DFT results

vdW-DF-cx predicts that hexagonal Al$_3$NiTa$_2$ [#194] has a volume of 14.6 Å³/atom. HSE06+D3(BJ) predicts that Si2Sb2TeSe5 [P1] (remark: doubtful: it includes the strain energy of another functional's geometry) has an energy of mixing from SiSbTe3 and SiSbSe3 in the R-3 structure of 3.329 meV/atom.